Calculated properties

| compound | case | method | remark | result |
|---|---|---|---|---|
| dissociation of adsorbed BHOH into adsorbed BOH and H on Mo(111) | - | r²SCAN+rVV10//rev-vdW-DF2 | the same calculation in rev-vdW-DF2 missed its lab check | activation barrier from the adsorbed reactant 0.23 eV |
| loss of one H atom from adsorbed AlHCl to the Al/Sc-terminated Al₃Sc(111) surface, leaving AlCl* and H* | - | optB88-vdW//rev-vdW-DF2 | the same calculation in rev-vdW-DF2 missed its lab check | activation barrier from the adsorbed reactant 0.46 eV |
| reaction cyclo[C(CH3)CH2CH2CHCH]* → MeCpH* + H* on Ru(0001) | MeCpH: 1-methylcyclopentadiene | optB88-vdW//rev-vdW-DF2 | the same calculation in rev-vdW-DF2 missed its lab check | activation barrier from the adsorbed reactant 0.44 eV |
| the reaction RhCl(CO)2* → Rh(CO)2* + Cl* on Rh(111) precovered with 9.9 O per nm² | 1.01 nm² cell | r²SCAN+rVV10//rev-vdW-DF2 | the same calculation in rev-vdW-DF2 missed its lab check on clean surfaces' barriers; the layer rearranges into a higher form than its reference, and a lower one may exist; the search may have missed a lower arrangement of the layer; the slab's lower magnetic state isn't used | activation barrier from the adsorbed reactant 0.66 eV; reverse activation barrier from the separately adsorbed products 0.13 eV; energy of the transition state relative to the gas-phase reactant -1.70 eV; energy of the transition state less that on the clean surface, both relative to the gas 2.18 eV |